Calculated properties

## Rb2NaNpF6 [P-1, No. 2]
DFT-r2SCAN results
ΔE_hull: 57 meV per atom
cohesive energy per atom: 4.61 eV per atom
calculated density: 4.90 g/cm³
formation enthalpy with spin-orbit coupling: -3.367 eV per atom

## YbAuSb [P63mc, No. 186]
DFT-r2SCAN results
density of states at the Fermi level: 0.15 per eV per atom

## Na8I3Br4 [C2/m]
r2SCAN+rVV10 results
plasma frequency: 0.65 eV
rms electron group velocity at EF: 2.58 ×10⁵ m/s
figure of merit ρ0λ: 338 ×10⁻¹⁶ Ω m²
smallest principal plasma frequency: 0.53 eV
highest plasma frequency ωp in any direction: 0.76 eV
product of resistivity and electron mean free path along the most favourable axis: 245 ×10⁻¹⁶ Ω m²

## AgBSe2 [C2/m]
r2SCAN+rVV10 results
bulk modulus: 18 GPa